Computed values

Crystal  Symmetry  Case  Theory  Remark  Result
Ca3BiClBr2  P4/mmm  -  r2SCAN  -  electron effective mass 0.42 mₑ
Sc4S3  Cmmm  -  r2SCAN  -  cell volume per atom 19.2 Å^3/atom
CHN₅O₃  No. 9  uniaxially strained by -0.8% along [001]  HSE06+D3  doubtful  m_h* (harmonic average over directions) 4.742 mₑ
Ta5 Ti2 W1  No. 115  -  MACE-MPA-0 (machine-learned potential)  -  lowest q = 0 optical phonon frequency ν_opt (minus sign if imaginary) 48.35 cm-1
ZrPtS4  P2/m  +1% uniaxial strain along [001]  TPSSh  -  calculated energy gap 1.31 eV
As2 Au2 Ba1 Pb1  No. 164  constrained to the BaCaAu₂As₂ lattice  r2SCAN  -  mean nearest-neighbor separation 2.830 Å; average Pb-site bond length (12 nearest neighbors) 3.273 Å
MgHg2Zn2Se5  C2221  -  revPBE0  -  calculated direct gap E_g,dir 1.819 eV
hcp ruthenium  No. 194  -  PBEsol  without LO-TO splitting  highest Γ-point phonon frequency 265 cm-1
Ge1 O4 Si1  No. 43  uniaxially strained by +3% along [001]  HSE06+BSE  -  lowest direct exciton binding energy 1.260 eV; n_BSE(589 nm) 1.619
In2 N5 Sc3  No. 71  -  PBEsol  -  electron effective mass 0.29 mₑ
Al4 Ga2 N3 P3  No. 8  under biaxial strain of -1% in the (100) plane  HSE06  -  calculated energy gap 1.01 eV
C14H18Ag2Cl4As2  C2/m  -  r2SCAN+D3(BJ)  -  crystal density 2.392 g/cm3; mean nearest-neighbor separation 1.373 Å; a 20.38 Å; lattice parameter b 5.536 Å; lattice parameter c 8.736 Å; lattice parameter β (conventional cell) 102.2 deg